HSE06 ΔSCF on r2SCAN geometries gives P on O's site in InGaZnO4 [P2/m] (Ga and Zn ordered in rows, charge -1, on the O site with 1 Zn at 1.98 Å and 3 In at 2.15 to 2.17 Å, atom: O with 2 Ga at 1.95 Å and 2 Zn at 2.00 to 2.07 Å, 4.2 Å from the defect) (remark: such values missed their lab check) an O 1s XPS chemical shift vs. the equivalent site in the defect-free crystal of -0.06 eV and an O 1s BE shift referenced to the mean over O sites in the pristine host of 0.21 eV.
r2SCAN ΔSCF gives an O atom (neighbours Ga at 1.85 Å (which has 4 O), Ga at 1.89 Å (4 O), Zn at 1.98 Å (4 O)) in amorphous In-Ga-Zn oxide (In:Ga:Zn = 1:3:2) (defect-free, quenched sample 1) (remark: not checked against measurements; a learned potential made the glass) an O 1s core-level binding energy shift relative to the O average in the defect-free film of 0.11 eV.
HSE06 ΔSCF predicts that an O atom (bonded to 1 Si at 1.64 Å and 1 Al at 1.68 Å with an angle of 129°; 3.5 Å from the defect's centre; 0.7 Å into the amorphous SiO2 from the interface) at interstitial H (charge +1; 1.5 Å into the amorphous SiO2 from the interface) in a stack of a-Al$_{2}$O$_{3}$-coated a-SiO$_{2}$ (remark: atoms' shifts narrowly missed their lab check; one small model of the interface; includes a wider rearrangement of the stack; not converged with the cell's size) has an O 1s core-level shift (CLS) referenced to the same atom in the defect-free cell of 0.07 eV.
r2SCAN ΔSCF on HSE06 geometries gives an O atom (bonded to 1 H at 0.97 Å, 1 Hf at 2.08 Å and 1 Zr at 2.20 Å; bonded to the added H; 3.2 Å into the orthorhombic Hf0.5Zr0.5O2 from the interface) at interstitial H (charge +1; 2.2 Å into the orthorhombic Hf0.5Zr0.5O2 from the interface) in a stack of orthorhombic-phase (100) Hf$_{0.5}$Zr$_{0.5}$O$_{2}$ on top of a-SiO$_{2}$ (remark: atoms' shifts narrowly missed their lab check; one small model of the interface; the alloy is an ordered stand-in) a core-level O 1s binding-energy shift (relative to the mean line inside the orthorhombic Hf0.5Zr0.5O2 without the defect) of 1.44 eV.
r2SCAN ΔSCF on HSE06 geometries gives an O atom (bonded to 2 Si at 1.64 to 1.65 Å with an angle of 149°; 1.7 Å from the defect's centre; at the Si/SiO2 interface at the channel's upper face) at a Si dangling bond (backed by two Si and one O) (charge 0; spin moment 1 μB; 0.6 Å into the Si from the Si/SiO2 interface at the channel's upper face) in a stack of HfO2/SiO2 on Si(001) (model 2) (remark: atoms' shifts narrowly missed their lab check; one small model of the interface; the mean of any spin-split line) an O 1s core-level shift (CLS) referenced to the same atom in the defect-free cell of -0.10 eV.
r2SCAN ΔSCF on HSE06 geometries gives an O atom (bonded to 2 Ga at 1.78 to 1.93 Å and 1 Al at 1.92 Å; 2.7 Å from the defect's centre; 0.7 Å into the amorphous InGaZnO4 from the interface) at an O vacancy with added F (charge +1; 2.3 Å into the amorphous InGaZnO4 from the interface) in a stack of a-Al$_{2}$O$_{3}$-coated a-InGaZnO$_{4}$ (remark: atoms' shifts narrowly missed their lab check; one small model of the interface) an O 1s core-level shift (CLS) referenced to the same atom in the defect-free cell of 0.93 eV.
PBEsol ΔSCF on HSE06 geometries predicts that an O atom (bonded to 2 Si at 1.61 to 1.69 Å with an angle of 139°; 0.6 Å into the amorphous Si3N4 from the interface) in a stack of a-Al$_{2}$O$_{3}$-coated a-Si$_{3}$N$_{4}$ (remark: atoms' shifts narrowly missed their lab check; one small model of the interface; the band offset between the layers probably has the wrong sign) has an O 1s chemical shift from the average binding energy in the bulk-like region of the amorphous Al$_{2}$O$_{3}$ of 0.45 eV, a ΔE$_{B}$(O 1s, initial state) relative to the amorphous Al$_{2}$O$_{3}$ interior mean of 0.58 eV and an O 1s final-state shift vs. the mean BE inside the a-Al$_{2}$O$_{3}$ layer of -0.13 eV.
r2SCAN ΔSCF gives an O atom (neighbours In at 2.08 Å (which has 5 O), In at 2.10 Å (6 O), In at 2.24 Å (6 O); 2.49 Å from the defect) at an O vacancy (charge 0; the missing O was bonded to 4 In; nearest metals In at 1.9 Å, In at 2.1 Å, In at 2.2 Å, In at 2.6 Å and In at 3.6 Å) in amorphous oxide of In and Ga in the atomic ratio 2:1 (remark: not checked against measurements; a learned potential made the glass; it may ionize in a larger cell) an O 1s core-level binding energy shift relative to the O average in the defect-free film of -0.25 eV.
HSE06 ΔSCF on r2SCAN geometries gives an O atom (neighbours Ga at 1.86 Å (which has 4 O), Ga at 1.88 Å (4 O), Ga at 1.92 Å (4 O)) in amorphous In-Ga-Zn oxide (In:Ga:Zn = 1:4:1) (defect-free, quenched sample 2) (remark: not checked against measurements; a learned potential made the glass) an O 1s core-level binding energy shift relative to the O average in the defect-free film of 0.47 eV.
r2SCAN ΔSCF on HSE06 geometries gives an O atom (bonded to 3 Si at 1.74 to 1.83 Å; 1.8 Å from the defect's centre; 6.1 Å into the amorphous SiO2 from the interface) at a Si dangling bond (backed by three O) (charge +1; 4.3 Å into the amorphous SiO2 from the interface) in a stack of structural model 4 of SiO$_{2}$ on (001)-oriented Si (remark: atoms' shifts narrowly missed their lab check; one small model of the interface; a final state kept from drawing electrons into an empty level) an O 1s BE shift (reference: mean peak position inside the amorphous SiO$_{2}$, defect absent) of 2.80 eV.
PBEsol ΔSCF on r2SCAN geometries gives an O atom (bonded to 1 Al at 1.77 Å and 1 W at 1.89 Å with an angle of 150°; 2.3 Å into the amorphous Al2O3 from the electrode's outer plane) in a stack of amorphous Al2O3 between W(110) electrodes (remark: atoms' shifts narrowly missed their lab check; one small model of the interface; the stack has a lower, rebuilt form; the shift's zero is unsure by a few tenths of an eV) a ΔE$_{B}$(O 1s) relative to the a-Al$_{2}$O$_{3}$ average taken 3–5.5 Å from the metal electrode of -1.22 eV, an initial-state component of the O 1s BE shift (vs. mean BE 3–5.5 Å from the metal in a-Al$_{2}$O$_{3}$) of 0.18 eV and an electronic relaxation contribution to the O 1s BE shift vs. the average over oxygen atoms 3 to 5.5 Å from the metal in amorphous Al$_{2}$O$_{3}$ of -1.40 eV.
HSE06 ΔSCF on r2SCAN+rVV10 geometries predicts that an O atom (bonded to C, and to Hf of the surface; accepting an H bond from O) of intact adsorbed acetylacetone (enol) on bare monoclinic HfO2(001) (coverage 0.95 per nm²) (remark: not checked against measurements; the surface is metastable, as it has a lower form; at best metastable, as a reacted form is lower; a bond of the surface opens) has a ΔE$_{B}$(O 1s) vs. C-bound O in Hacac(g) of 0.18 eV.